Calculated properties

cubic Zr2SrBaO6 (space group Fm-3m, no. 225) by DFT-PBE (remark: doubtful) => hole mass (harmonic mean over directions) 1.264 m_e
rhombohedral AlGa3InP5 (space group R3m, no. 160) by GFN1-xTB (tight binding) => bulk modulus 71 GPa
GaAlO3 (space group Cm), +0.75% biaxial strain in the (001) plane by DFT-PBEsol (remark: doubtful) => hole mass (harmonic mean over directions) 4.787 m_e
GaIn2Se3, nanosheet by GLLB-SC => electron effective mass 0.20 m_e
trigonal AlGaInP3 (space group P3m1, no. 156), +4.5% shear strain between [0001] and [11-20] by DFT-PBEsol => energy relative to the unstrained cell 5.017 meV/atom, shear stress 1.617 GPa
rhombohedral NbFe2BaO6 (space group R3, no. 146) by DFT-PBEsol => volume 12 Å³/atom
trigonal Sn3S4Se2 (space group P-3m1, no. 164) by PBE+D3(BJ) => volume 24 Å³/atom
cubic Pt2Th (space group Fd-3m, no. 227) by DFT-r2SCAN => Poisson's ratio (Hill average) 0.328, longitudinal speed of sound in a polycrystal 4.019 km/s, transverse speed of sound in a polycrystal 2.033 km/s, elastic Debye temperature 250.9 K
Ga3AlP2As2 (space group Pm) by DFT (LDA) => volume 21 Å³/atom
tetragonal Zn3Cr2Li3 (space group P4mm, no. 99) by DFT (LDA) => density of states within about 0.2 eV of the Fermi level 0.543 states/eV per atom, spin polarisation near the Fermi level -18.05 %, largest spin moment on one atom 3.784 μB
monoclinic ScLiN2F2 (space group P2_1/c, no. 14) by DFT-PBE => formation energy -2.0 eV/atom
tetragonal CdCu2SiSe4 (space group I-4, no. 82), +2.4% biaxial strain in the (001) plane by PET-OMAD-S (machine-learned potential) => volume 22 Å³/atom
tetragonal NaOH (space group P4/nmm, no. 129) by DFT-PBE => formation energy -1.3 eV/atom [measured: NaOH (Cmcm): formation enthalpy -425.61 kJ/mol (298.15 K)]
TaMoS4, sheet by DFT-PBE => work function 5.9 eV
Sn2SSe3, nanosheet by CHGNet 0.3.0 (machine-learned potential) (remark: doubtful: the cells may differ in a second way, such as a distortion that only some of them made, so their differences needn't come from the stated change) => mean in-plane Young's modulus of the sheet 14.20 N/m
cubic AgCoMo6 (space group Pm-3, no. 200), -0.8% biaxial strain in the (001) plane by DFT-PBEsol => volume 15 Å³/atom